First-principles data

HSE06 on r²SCAN geometries run on amorphous InGaZnO4 generated with a cooling rate of 270 K/ps, Ga atom (bonded to 4 O at 1.82 to 1.88 Å), undefected host, quenched structure no. 8 (remark: such values missed their lab check; a learned potential made the glass) finished: NQCC C_Q for Ga-71 = 14.5 MHz
r2SCAN run on a-InGaZnO (In:Ga:Zn = 2:1:2), Zn atom (neighbours O at 1.94, 1.95 and 2.08 Å; H at 1.70 Å; nearest metal Zn at 2.75 Å; 1.7 Å from the defect) at interstitial H (charge -1; as H on metal; nearest metals Zn at 1.7 Å, In at 1.8 Å, In at 2.4 Å, In at 3.1 Å and Zn at 3.6 Å) (remark: not checked against measurements; a learned potential made the glass; usually not the lowest form at this charge; without the cell's charged background, about 0.2 eV higher per unit of positive charge; with the core hole its sign may differ) finished: Zn 1s XPS binding energy shift (initial-state approximation) referenced to the mean of all Zn sites in the defect-free film = 0.41 eV, initial-state Zn 1s core-level binding energy shift relative to the same atom in the defect-free structure = 0.30 eV
HSE06 run on single H trapped at an O vacancy in amorphous In–Zn–O with an In:Zn cation ratio of 1:5, averaged across sites (remark: a learned potential made the glass; not checked against measurements) finished: vacancy-filling energy per H relative to H2 gas, with charge 0 empty and +1 filled and the Fermi energy at the conduction-band minimum (negative if favorable) = -0.70 eV, vacancy-filling energy per H relative to H2 gas, with charge +2 empty and +1 filled and the Fermi energy at the conduction-band minimum (negative if favorable) = -0.49 eV
ωB97M-V/SMD//B3LYP-D4 with 12 explicit outer waters run on binding of the CHO2⁻ anion to [Co(H2O)6]²⁺ yielding [Co(CHO2)(H2O)5]⁺ + H2O in water, ligand, in any protonation state: formate (remark: this method missed its lab check; the method's mean absolute error on like measurements is 1.8 log units) finished: log10 of the association constant at 25 °C = 3.0, ΔG° of reaction at 25 °C = -16.9 kJ/mol
CCSD(T)//ωB97X-D3(BJ) run on gas-phase reaction e + SiCl2(NH3) → SiCl(NH3) + Cl⁺ + 2e (remark: not checked against measurements) finished: thermodynamic threshold energy at 0 K = 17.33 eV
rev-vdW-DF2//r²SCAN+rVV10 run on mixed H/Cl-terminated Si(110), made from the one-H-per-top-Si-atom surface by replacing 4.8 H per nm² with Cl, reaction H(surface) + HCl(g) → Cl(surface) + H2(g), cell area 1.25 nm² (remark: r2SCAN+rVV10 missed its lab check on metals) finished: mean differential reaction energy over the range from zero to this coverage = -0.80 eV, average reaction energy from 2.4 per nm² to this coverage = -0.77 eV
r²SCAN on r²SCAN+rVV10 geometries run on α-cristobalite SiO2(101) slab with single (Q3) silanols at a coverage of 4.9 nm⁻², C atom (in C3H10N, which has no bond to the surface; bonded to 3 H and C) of reacted HNEtMe (turned into C3H10N (with H from the slab, with no bond to the surface)), areal coverage of 0.61 per square nanometer (remark: other products may be lower) finished: C Bader charge (ground state) = -0.01 e, Bader atomic charge q(C) in the core-hole final state, hole charge counted = -1.11 e, adsorbate's uptake of Bader electrons in response to core ionisation (overstates the charge transfer) = 0.06
(RPA+rSE)@PBEsol//r²SCAN+rVV10 run on initially bare β-Si3N4(10-10), after replacing 1.5 N per nm² by 3 Cl each, reaction N(surface) + 3 HCl(g) → 3 Cl(surface) + NH3(g), 1.32 nm² cell (remark: not checked against measurements; a rebuilt layer, which a real surface needn't reach) finished: mean differential reaction energy over the range from zero to this coverage = -5.41 eV
PBEsol run on indium adatom on copper (111) (remark: the same calculation in r2SCAN+rVV10 missed its lab check on metal adatoms) finished: adatom adsorption energy, E_ads = E(slab+atom) − E(slab) − E(atom) = -2.911 eV
r²SCAN+rVV10 run on a-C:H (36 at.% H, C96H54), one He atom, closest guest–host pair He···H at 1.77 Å, in one cell's bottleneck centred 1.68 Å from the nearest atom of the glass without the guest (remark: the glass is a bond-switching model) finished: jump distance = 3.5 Å, maximum net displacement of a glass atom in the jump over the barrier = 0.4 Å, activation energy for that single hop out of the shallower well (coarser computational settings) = 0.17 eV, saddle-point energy of that single hop relative to its lower-energy endpoint (lower-precision settings) = 0.46 eV
RPBE//rev-vdW-DF2 run on CH3C adsorbed on W(110), A = 1.14 nm² (remark: the surface itself rearranges; a forced packing, past saturation) finished: average formation energy per adsorbed species at 14.1 per square nanometre, relative to CH4 and H2 in the gas phase = 3.78 eV
PBE0-D3(BJ)//ωB97X-D3(BJ) run on polar dissociation of an isolated RhOBr molecule to RhO⁺ and Br⁻ by electron impact (remark: not checked against measurements) finished: thermodynamic threshold energy at 0 K = 8.29 eV
HSE06 run on interstitial H near Si3N4-covered polar faces of Al0.25Ga0.75N, 1.4 Å into the amorphous Si3N4 from interface 1, the metal face, (0001), of Al0.25Ga0.75N against Si3N4, bonded to 1 N at charge +1, bonded to 1 Si at charge -1, Fermi level at the VBM of Al0.25Ga0.75N, against H2 molecules (remark: one site in one model; the defect moves or rebonds away from this site; not checked against measurements) finished: ΔE_f, charge state -1 = 3.34 eV
PBE0-D3(BJ)//ωB97X-D3(BJ) run on gaseous GaMe2(NMe2), name: (dimethylamido)dimethylgallium (remark: not checked against measurements) finished: adiabatic ionization energy = 7.29 eV
r²SCAN with HSE06 band edges run on YAl3N4 (space group Cm, No. 8), P substitutional on Y (P_Y), ordered alloy (remark: a further charge may be stable) finished: highest stable charge state = 2 e, lower limit of the stable charge states = 0.00 e
transition-state theory on CCSD(T)//PBE0-D3(BJ) run on the gas-phase reaction SbH2(NEt2) → SbH + HNEt2 (remark: not checked against measurements; the products need a change of spin) finished: log10 of the high-pressure-limit rate constant in s⁻¹ at 200 °C = -4.3, log10 of the high-pressure-limit rate constant in s⁻¹ at 300 °C = -1.2, log10 of the high-pressure-limit rate constant in s⁻¹ at 400 °C = 0.9